Calculated properties

r²SCAN run on Au₄La (space group No. 139) finished: elastic stiffness coefficient c33 = 138.1 GPa, elastic stiffness coefficient c44 = 10.57 GPa, ν_VRH = 0.427, longitudinal sound speed in the polycrystalline material = 2.986 km/s, isotropic aggregate V_S = 1.064 km/s, Debye temperature from elastic constants = 129.0 K